Formula & System & Functional & Remark & Valence band edge relative to the wurtzite VBM, with levels aligned at the anions [eV] & Conduction band minimum relative to that of the wurtzite phase, anion-aligned [eV] \\
\hline
Sr/Hf co-doped zinc-blende AlN (8.33% Sr and 8.33% Hf, as fractions of cation sites) & fully relaxed, single Al$_{40}$Sr$_4$Hf$_4$N$_{48}$ SQS & HSE06 on r²SCAN+rVV10 geometries & not checked against measurements & -0.08 & -0.51 \\
Be/Si co-doped zinc-blende AlN (4.17% Be and 4.17% Si, as fractions of cation sites) & fully relaxed, single Al$_{44}$Be$_2$Si$_2$N$_{48}$ SQS & HSE06 on r²SCAN+rVV10 geometries & not checked against measurements & 0.18 & -1.38 \\
cubic rocksalt (B1) AlN with magnesium and germanium substituting 4.17% and 4.17% of the cations, respectively & fully relaxed, single Al$_{44}$Mg$_2$Ge$_2$N$_{48}$ SQS & HSE06 on r²SCAN+rVV10 geometries & not checked against measurements & 0.72 & 0.03 \\
zinc blende GaN with Zn on 8.33% of the cation sites and Ge on 8.33% of the cation sites & stress-free, one quasi-random Ga40Zn4Ge4N48 cell & HSE06 on r²SCAN+rVV10 geometries & not checked against measurements & 0.12 & -0.09 \\
rock salt Zn0.67Mg0.33O with Se on 4.17% of the anion sites & fully relaxed, single Zn$_{32}$Mg$_{16}$O$_{46}$Se$_2$ SQS & HSE06 on r²SCAN+rVV10 geometries & not checked against measurements & 0.31 & 0.51 \\
Zn/Hf co-doped zinc-blende Al$_{0.75}$Sc$_{0.25}$N (2.08% Zn and 2.08% Hf, as fractions of cation sites) & fully relaxed, single Al$_{34}$Sc$_{12}$HfZnN$_{48}$ SQS & HSE06 on r²SCAN+rVV10 geometries & not checked against measurements & 0.08 & -0.96 \\
layered hexagonal AlN alloyed with Zn and Sn (12.5% and 12.5% of the cation sublattice, respectively), flat layers imposed & fully relaxed, single Al$_{36}$Zn$_6$Sn$_6$N$_{48}$ SQS & HSE06 on r²SCAN+rVV10 geometries & not checked against measurements & 0.89 & 0.53 \\
rock salt Al0.67Sc0.33N with Ca on 4.17% of the cation sites and Ti on 4.17% of the cation sites & stress-free, one quasi-random Al28Sc16Ti2Ca2N48 cell & HSE06 on r²SCAN+rVV10 geometries & not checked against measurements & 1.07 & -0.62 \\